Relaxed structures from a DFT study of Na on Zn's site at the Te core of the 30° Shockley partial in ZnTe (F-43m)

They can include metastable forms and reference structures, such as a clean host or a free molecule. Learned potentials proposed many of the starting structures, and made any amorphous part.

The defect in the dipole's cell (NaTe288Zn287, charge +1), relaxed in r2SCAN:
576
Lattice="23.1802 -21.2111 1.0321 21.8721 21.2111 -1.1864 0 0 17.2967" pbc="T T T"
Te 11.878 10.131 -0.534
Zn 29.386 11.031 -0.542
Te 29.377 13.65 -0.513
Te 16.941 6.597 -0.367
Zn 26.931 7.512 -0.413
Te 19.407 10.129 -0.373
Te 26.902 10.143 -0.439
Zn 14.386 11.003 -0.434
Zn 21.902 11.011 -0.375
Te 14.406 13.671 -0.434
Te 21.896 13.658 -0.355
Zn 16.917 14.542 -0.364
Zn 24.39 14.543 -0.391
Zn 24.528 3.975 -0.257
Te 24.458 6.613 -0.345
Zn 19.435 7.477 -0.337
Te 24.395 17.186 -0.314
Zn 19.48 18.1 -0.271
Te 22.062 3.078 -0.228
Zn 14.777 0.39 -0.055
Zn 22.242 0.438 -0.069
Zn 29.67 0.505 -0.064
Te 27.242 -0.456 -0.047
Te 24.939 -3.981 0.123
Zn 19.905 -3.091 0.093
Te 12.386 -0.594 0.05
Zn 27.43 -3.108 0.16
Te 30.055 -7.5 0.312
Te 32.575 -3.913 0.288
Zn 12.526 -3.163 0.306
Zn 32.559 -6.608 0.392
Zn 10.033 -6.811 0.514
Te 10.087 -4.211 0.574
Te 40.146 -4.01 0.741
Zn 35.112 -3.134 0.651
Zn 5.009 -3.132 0.811
Te 42.795 -0.452 0.887
Te 35.355 -0.444 0.935
Zn 40.339 0.463 0.946
Te 4.933 -0.48 1.046
Zn 2.534 0.498 1.069
Te 40.548 3.105 1.174
Zn 35.693 4.103 1.321
Zn 5.536 3.939 1.359
Te 35.681 6.712 1.385
Zn 33.165 0.735 1.539
Te 33.184 3.293 1.593
Zn 8.11 7.458 1.588
Zn 30.658 7.57 1.602
Te 30.655 10.185 1.605
Te 10.721 2.973 1.668
Te 13.16 6.577 1.709
Te 28.198 6.642 1.745
Te 15.646 10.124 1.737
Zn 25.647 11.019 1.732
Zn 28.125 14.526 1.667
Zn 13.22 3.909 1.784
Zn 28.233 4.014 1.825
Te 20.71 6.608 1.833
Zn 15.663 7.462 1.781
Zn 23.194 7.493 1.816
Te 23.159 10.134 1.784
Zn 18.148 11.002 1.785
Te 18.156 13.658 1.799
Te 25.634 13.654 1.754
Zn 20.658 14.544 1.814
Te 18.306 3.079 1.9
Te 25.79 3.083 1.915
Zn 20.786 3.963 1.918
Te 20.687 17.194 1.886
Zn 23.185 18.096 1.865
Te 16.074 -0.462 2.119
Te 23.509 -0.455 2.112
Te 30.969 -0.44 2.125
Zn 11.214 0.371 2.142
Zn 18.526 0.441 2.094
Zn 25.97 0.446 2.094
Te 26.144 -18.097 2.317
Zn 21.185 -17.201 2.314
Te 21.174 -3.974 2.268
Zn 16.197 -3.097 2.305
Zn 23.66 -3.1 2.268
Te 8.72 -0.705 2.324
Te 21.253 -14.558 2.389
Zn 23.763 -13.681 2.387
Te 23.778 -11.03 2.404
Zn 26.287 -10.169 2.444
Zn 18.786 -10.133 2.421
Te 18.751 -7.494 2.39
Te 26.271 -7.509 2.395
Zn 21.242 -6.618 2.358
Te 28.731 -3.972 2.35
Zn 31.236 -3.118 2.399
Te 28.764 -14.61 2.467
Zn 16.311 -13.638 2.464
Te 16.289 -11.01 2.49
Zn 13.772 -6.676 2.501
Zn 28.773 -6.641 2.454
Te 13.751 -4.053 2.45
Te 31.301 -11.077 2.561
Zn 11.296 -10.21 2.647
Zn 33.804 -10.188 2.642
Te 33.815 -7.506 2.578
Te 11.298 -7.601 2.664
Zn 8.777 -3.359 2.693
Zn 36.333 -6.666 2.754
Te 36.38 -3.992 2.817
Te 6.248 -4.055 2.927
Zn 38.914 -3.121 2.908
Te 39.078 -0.457 3.097
Zn 6.329 0.413 3.133
Zn 36.652 0.515 3.122
Zn 43.979 0.469 3.094
Te 1.361 -0.459 3.207
Zn 39.352 4.025 3.351
Te 6.829 3.01 3.512
Te 36.846 3.135 3.46
Zn 34.438 7.563 3.577
Te 31.932 6.729 3.75
Zn 9.423 3.825 3.788
Zn 31.89 4.128 3.777
Te 9.375 6.52 3.758
Te 11.877 10.121 3.788
Zn 29.392 11.053 3.779
Te 29.389 13.676 3.808
Zn 11.879 7.441 3.852
Zn 26.935 7.521 3.911
Te 26.91 10.154 3.885
Zn 14.384 10.996 3.89
Zn 21.907 11.018 3.948
Te 14.402 13.665 3.89
Zn 24.402 14.555 3.928
Te 14.536 3.067 3.991
Te 29.495 3.122 3.994
Zn 17.026 3.953 4.045
Te 16.948 6.606 3.958
Te 24.462 6.618 3.98
Zn 19.443 7.484 3.987
Te 19.412 10.134 3.95
Te 21.907 13.665 3.966
Zn 16.913 14.537 3.963
Te 24.426 17.197 3.995
Te 22.063 3.082 4.095
Zn 24.53 3.979 4.067
Zn 19.473 18.094 4.062
Zn 14.801 0.428 4.245
Te 27.244 -0.455 4.277
Te 19.784 -0.449 4.272
Zn 22.249 0.442 4.259
Zn 29.673 0.505 4.26
Te 24.939 -3.98 4.448
Zn 19.919 -3.091 4.426
Te 12.353 -0.491 4.362
Te 22.392 -18.101 4.474
Zn 24.917 -17.206 4.485
Te 22.502 -7.499 4.527
Zn 25 -6.633 4.543
Te 17.445 -3.981 4.476
Zn 27.43 -3.106 4.484
Te 17.522 -14.55 4.615
Te 24.995 -14.56 4.555
Zn 20.024 -13.665 4.56
Zn 27.522 -13.718 4.623
Te 27.542 -11.053 4.615
Te 20.026 -11.022 4.581
Zn 22.527 -10.147 4.564
Te 30.053 -7.503 4.635
Zn 17.503 -6.619 4.559
Te 32.574 -3.915 4.612
Zn 12.459 -3.131 4.563
Zn 30.052 -10.179 4.703
Zn 15.046 -10.149 4.672
Te 15.022 -7.522 4.662
Zn 32.557 -6.611 4.716
Te 12.553 -11.033 4.801
Zn 10.03 -6.719 4.817
Te 10.025 -4.108 4.841
Zn 35.111 -3.135 4.977
Te 40.14 -4.015 5.068
Zn 5.048 -3.105 5.122
Te 42.766 -0.459 5.247
Te 5.094 -0.465 5.281
Te 35.358 -0.445 5.265
Zn 2.664 0.462 5.335
Zn 40.318 0.464 5.288
Te 40.543 3.105 5.501
Zn 5.568 3.904 5.681
Zn 35.693 4.105 5.654
Te 35.682 6.714 5.725
Zn 33.168 0.736 5.87
Te 33.185 3.294 5.922
Zn 8.121 7.436 5.897
Zn 30.661 7.586 5.925
Te 30.657 10.203 5.928
Te 10.744 3.018 6.021
Te 13.173 6.596 6.037
Zn 28.138 14.569 5.988
Zn 13.239 3.934 6.127
Zn 28.235 4.022 6.149
Te 28.201 6.651 6.069
Zn 15.675 7.475 6.108
Zn 23.2 7.501 6.14
Te 15.654 10.135 6.062
Te 23.167 10.144 6.107
Zn 18.157 11.011 6.109
Zn 25.654 11.036 6.054
Te 18.167 13.666 6.123
Te 25.648 13.672 6.075
Zn 20.67 14.552 6.136
Te 8.663 -0.623 6.215
Te 18.314 3.085 6.231
Te 25.793 3.088 6.239
Zn 20.795 3.968 6.244
Te 20.716 6.614 6.157
Te 20.712 17.202 6.206
Zn 23.217 18.106 6.178
Te 16.05 -0.45 6.432
Te 23.517 -0.452 6.436
Zn 18.513 0.445 6.41
Zn 25.977 0.451 6.419
Te 30.97 -0.437 6.451
Zn 11.025 0.387 6.481
Te 26.173 -18.112 6.628
Zn 21.178 -17.199 6.645
Te 21.181 -3.975 6.599
Zn 16.171 -3.09 6.622
Zn 23.665 -3.098 6.596
Te 21.249 -14.556 6.717
Zn 23.757 -13.675 6.717
Te 23.776 -11.026 6.729
Te 18.756 -7.496 6.723
Te 26.271 -7.506 6.717
Zn 21.247 -6.62 6.687
Te 13.702 -3.991 6.739
Te 28.731 -3.968 6.673
Zn 31.236 -3.116 6.722
Te 28.777 -14.632 6.779
Zn 16.314 -13.643 6.795
Te 16.296 -11.016 6.825
Zn 26.285 -10.165 6.764
Zn 18.79 -10.134 6.751
Zn 13.752 -6.623 6.814
Zn 28.771 -6.635 6.774
Te 31.305 -11.092 6.874
Te 33.815 -7.508 6.901
Zn 11.288 -10.157 6.971
Zn 33.804 -10.19 6.963
Te 11.275 -7.538 6.981
Zn 8.753 -3.1 6.991
Zn 36.333 -6.667 7.079
Te 36.381 -3.993 7.143
Te 6.271 -4.018 7.247
Zn 38.916 -3.124 7.237
Te 39.077 -0.461 7.439
Zn 44.044 0.463 7.404
Te 1.443 -0.451 7.495
Zn 6.583 0.378 7.467
Zn 36.652 0.511 7.455
Zn 39.356 4.023 7.681
Te 6.855 3.027 7.848
Te 36.851 3.131 7.787
Zn 34.43 7.599 7.904
Zn 9.419 3.861 8.128
Zn 31.891 4.138 8.101
Te 9.383 6.553 8.082
Te 31.931 6.742 8.073
Te 11.884 10.137 8.112
Zn 29.393 11.075 8.101
Te 29.39 13.698 8.129
Zn 11.887 7.46 8.18
Zn 26.938 7.532 8.234
Te 26.913 10.166 8.208
Zn 14.392 11.008 8.214
Te 14.411 13.675 8.214
Zn 24.415 14.571 8.248
Te 14.543 3.081 8.324
Te 29.497 3.128 8.318
Te 16.956 6.615 8.284
Te 24.466 6.625 8.304
Zn 19.45 7.492 8.312
Te 19.421 10.143 8.274
Zn 21.916 11.028 8.272
Te 21.919 13.675 8.289
Zn 16.924 14.545 8.286
Te 24.449 17.213 8.318
Te 22.067 3.086 8.421
Zn 17.032 3.962 8.375
Zn 24.533 3.985 8.391
Zn 19.497 18.1 8.382
Te 12.315 -0.459 8.624
Te 27.245 -0.452 8.604
Te 19.786 -0.446 8.581
Zn 14.767 0.437 8.565
Zn 22.251 0.445 8.577
Zn 29.673 0.51 8.585
Zn 19.905 -3.089 8.745
Te 22.41 -18.103 8.79
Zn 24.936 -17.214 8.791
Te 17.426 -3.973 8.791
Te 24.943 -3.978 8.775
Zn 27.433 -3.104 8.81
Te 17.527 -14.553 8.944
Te 25.003 -14.564 8.87
Zn 20.028 -13.665 8.89
Zn 27.528 -13.716 8.927
Te 20.032 -11.023 8.909
Te 27.544 -11.05 8.929
Zn 22.531 -10.146 8.892
Te 22.506 -7.499 8.855
Zn 17.492 -6.611 8.88
Zn 25.004 -6.632 8.869
Te 32.574 -3.913 8.935
Zn 12.424 -3.091 8.888
Zn 30.051 -10.169 9.008
Zn 15.038 -10.131 8.989
Te 15.006 -7.502 8.969
Te 30.053 -7.496 8.951
Zn 32.558 -6.607 9.036
Te 12.537 -10.99 9.131
Zn 10.013 -6.625 9.136
Te 9.972 -4.012 9.142
Zn 35.111 -3.135 9.301
Te 40.158 -4.007 9.391
Zn 5.072 -3.07 9.436
Te 42.821 -0.453 9.567
Te 5.182 -0.432 9.584
Te 35.35 -0.445 9.59
Zn 2.737 0.46 9.636
Zn 40.36 0.461 9.611
Te 40.559 3.104 9.825
Zn 5.561 3.94 9.98
Zn 35.693 4.106 9.972
Te 35.684 6.715 10.036
Zn 33.163 0.74 10.193
Te 33.185 3.297 10.244
Zn 8.109 7.497 10.193
Zn 30.662 7.598 10.249
Te 30.655 10.218 10.25
Te 10.738 3.046 10.345
Zn 28.135 14.572 10.309
Te 13.178 6.612 10.362
Te 28.204 6.657 10.392
Zn 15.679 7.485 10.433
Te 15.66 10.145 10.386
Te 23.169 10.148 10.432
Zn 18.163 11.019 10.432
Zn 25.656 11.04 10.379
Te 18.175 13.674 10.447
Te 25.648 13.678 10.4
Zn 13.23 3.947 10.455
Zn 28.235 4.027 10.473
Te 20.719 6.618 10.482
Zn 23.202 7.505 10.464
Zn 20.68 14.56 10.457
Te 20.731 17.21 10.531
Zn 23.239 18.115 10.499
Te 18.317 3.09 10.559
Te 25.794 3.091 10.563
Zn 20.795 3.972 10.57
Te 16.068 -0.445 10.726
Zn 18.523 0.447 10.72
Zn 25.971 0.452 10.743
Te 8.703 -0.568 10.771
Te 23.51 -0.45 10.761
Te 30.968 -0.437 10.775
Zn 11.088 0.408 10.809
Te 26.182 -18.105 10.943
Te 21.174 -3.971 10.918
Zn 16.149 -3.082 10.941
Zn 23.66 -3.096 10.918
Zn 21.196 -17.206 10.964
Te 21.26 -14.561 11.041
Zn 23.77 -13.683 11.039
Te 18.753 -7.491 11.04
Te 26.274 -7.508 11.042
Zn 21.244 -6.615 11.009
Te 13.683 -3.997 11.044
Te 28.733 -3.971 10.998
Zn 31.237 -3.117 11.047
Te 28.776 -14.6 11.092
Zn 16.314 -13.634 11.116
Te 16.294 -11.007 11.139
Te 23.783 -11.031 11.054
Zn 26.291 -10.168 11.085
Zn 18.789 -10.129 11.072
Zn 13.74 -6.619 11.127
Zn 28.775 -6.641 11.1
Te 31.302 -11.047 11.188
Te 33.82 -7.494 11.224
Zn 33.81 -10.173 11.285
Zn 11.268 -10.089 11.302
Te 11.236 -7.457 11.324
Zn 36.339 -6.659 11.401
Zn 8.745 -3.064 11.358
Te 36.386 -3.987 11.465
Te 6.275 -4.015 11.568
Zn 38.922 -3.12 11.555
Te 39.082 -0.457 11.748
Zn 44.106 0.458 11.733
Te 1.526 -0.442 11.826
Zn 6.585 0.471 11.796
Zn 36.655 0.514 11.77
Zn 39.36 4.025 11.998
Te 36.853 3.133 12.105
Te 6.833 3.102 12.162
Zn 34.432 7.587 12.211
Zn 9.394 3.984 12.406
Zn 31.889 4.136 12.423
Te 9.367 6.643 12.375
Te 31.931 6.739 12.393
Te 11.888 10.156 12.435
Zn 29.399 11.08 12.427
Zn 11.892 7.481 12.501
Te 26.916 10.168 12.533
Zn 14.396 11.017 12.538
Te 14.413 13.682 12.538
Te 29.387 13.709 12.458
Te 14.539 3.083 12.646
Te 29.495 3.126 12.64
Te 16.956 6.62 12.609
Te 24.466 6.624 12.628
Zn 19.448 7.494 12.636
Zn 26.939 7.533 12.558
Te 19.42 10.145 12.599
Zn 21.915 11.029 12.595
Te 21.918 13.678 12.615
Zn 16.926 14.548 12.608
Zn 24.415 14.572 12.574
Te 22.065 3.084 12.747
Zn 17.021 3.967 12.699
Zn 24.531 3.984 12.716
Te 24.453 17.219 12.652
Zn 19.494 18.099 12.699
Te 12.411 -0.469 12.886
Te 27.243 -0.454 12.926
Te 19.77 -0.444 12.91
Zn 14.813 0.434 12.87
Zn 22.239 0.442 12.904
Zn 29.671 0.508 12.909
Te 22.424 -18.105 13.115
Zn 24.947 -17.219 13.111
Te 17.422 -3.971 13.104
Te 24.94 -3.98 13.097
Zn 19.9 -3.086 13.065
Zn 27.431 -3.107 13.133
Te 25.012 -14.568 13.198
Zn 20.03 -13.665 13.208
Te 20.031 -11.022 13.229
Zn 22.532 -10.147 13.212
Te 22.505 -7.499 13.176
Zn 17.49 -6.608 13.197
Zn 25.004 -6.634 13.191
Zn 12.445 -3.052 13.199
Te 17.528 -14.55 13.262
Zn 27.534 -13.708 13.251
Te 27.548 -11.045 13.258
Zn 30.057 -10.173 13.346
Zn 15.042 -10.128 13.308
Te 15.005 -7.501 13.281
Te 30.056 -7.497 13.282
Te 32.576 -3.911 13.26
Te 12.544 -11.004 13.42
Zn 32.561 -6.606 13.363
Zn 9.984 -6.532 13.512
Te 9.932 -3.881 13.581
Zn 35.113 -3.133 13.623
Te 40.156 -4.006 13.713
Zn 5.09 -3.109 13.761
Te 42.808 -0.454 13.861
Te 35.354 -0.443 13.908
Zn 40.351 0.465 13.92
Te 5.301 -0.455 13.951
Zn 2.81 0.454 13.998
Te 40.557 3.106 14.146
Zn 5.548 3.966 14.308
Zn 35.693 4.105 14.291
Te 35.683 6.714 14.352
Zn 33.164 0.738 14.511
Zn 8.124 7.469 14.549
Te 10.651 3.17 14.577
Te 33.185 3.295 14.565
Zn 30.659 7.583 14.571
Te 30.655 10.201 14.571
Zn 28.112 14.507 14.642
Zn 13.169 3.936 14.749
Te 13.172 6.61 14.682
Te 28.2 6.649 14.715
Te 15.656 10.143 14.71
Zn 25.643 11.015 14.703
Te 25.622 13.649 14.73
Zn 28.233 4.02 14.796
Te 20.71 6.609 14.806
Zn 15.67 7.484 14.756
Zn 23.194 7.492 14.788
Te 23.156 10.134 14.756
Zn 18.158 11.015 14.757
Te 18.168 13.67 14.771
Zn 20.671 14.555 14.782
Zn 23.214 18.111 14.826
Te 18.307 3.081 14.88
Te 25.791 3.086 14.887
Zn 20.786 3.964 14.894
Te 20.712 17.206 14.855
Na 10.654 0.282 15.046
Te 16.046 -0.452 15.077
Te 23.507 -0.454 15.082
Te 30.969 -0.438 15.098
Zn 18.503 0.438 15.06
Zn 25.969 0.448 15.066
Te 21.171 -3.973 15.238
Zn 23.658 -3.1 15.24
Te 26.187 -18.11 15.275
Zn 21.195 -17.204 15.283
Zn 21.242 -6.617 15.33
Te 28.732 -3.971 15.323
Zn 16.158 -3.089 15.26
Te 21.259 -14.56 15.362
Te 28.777 -14.587 15.428
Zn 23.768 -13.679 15.357
Zn 16.313 -13.637 15.435
Te 23.781 -11.029 15.376
Zn 26.291 -10.168 15.413
Zn 18.788 -10.13 15.393
Te 18.749 -7.492 15.36
Te 26.273 -7.509 15.367
Zn 28.775 -6.64 15.426
Te 13.693 -3.999 15.365
Zn 31.237 -3.117 15.371
Te 31.306 -11.064 15.53
Te 16.292 -11.009 15.459
Zn 13.755 -6.623 15.45
Zn 11.283 -10.156 15.593
Zn 33.809 -10.177 15.614
Te 11.27 -7.534 15.593
Te 33.819 -7.497 15.551
Zn 36.337 -6.66 15.726
Te 36.384 -3.988 15.789
Te 6.206 -4.08 15.927
Zn 8.691 -3.265 15.903
Zn 38.919 -3.12 15.877
Zn 44.056 0.462 16.029
Te 39.08 -0.456 16.064
Te 1.467 -0.442 16.119
Zn 36.654 0.514 16.091
Zn 6.224 0.453 16.28
Zn 39.356 4.025 16.321
Te 36.85 3.134 16.428
Te 6.777 3.056 16.493
Zn 34.434 7.575 16.535
Zn 9.383 3.879 16.718
Zn 31.889 4.131 16.746
Te 9.359 6.566 16.749
Te 31.93 6.733 16.717
Te 8.504 -0.729 16.786
Zn 11.876 7.45 16.822
Te 14.507 3.041 16.947
Te 29.494 3.123 16.964
Zn 16.993 3.94 17.013
Te 19.775 -0.449 17.237
Te 22.409 -18.104 17.44
Zn 24.932 -17.214 17.436
Te 17.428 -3.977 17.429
Te 25.005 -14.565 17.519
Zn 20.027 -13.665 17.53
Zn 22.529 -10.147 17.536
Te 22.502 -7.499 17.499
Zn 17.494 -6.614 17.523
Zn 25.001 -6.635 17.516
Te 17.524 -14.55 17.585
Zn 27.528 -13.711 17.587
Te 20.028 -11.022 17.552
Te 27.545 -11.048 17.588
Zn 15.04 -10.139 17.63
Te 15.009 -7.51 17.606
Te 12.544 -11.019 17.743
Zn 30.055 -10.176 17.675
